Simulation summary

half-Heusler PtSbSc by PBE => mean atomic volume 21.7 Å³/atom
Pt5Pd2NiSi8 (Pm), -1.2% uniaxial strain along [010] by PBE => cell length a 6.025 angstrom, b lattice parameter 3.527 angstrom, unit-cell edge length c 11.20 angstrom, density 10.27 g/cm3, mean nearest-neighbor separation 2.418 angstrom, shortest bond length from Pt to its first coordination sphere 2.373 angstrom
Cu₄In₆K (P6̄m2, #187) by PET-OMAD-S (machine-learned potential) => mean atomic volume 20.2 Å³/atom
BaSrPb2O6 (P4/mmm) by rSCAN (remark: doubtful) => mean density of states in a window of roughly ±0.2 eV centred on EF 0.078 states/eV per atom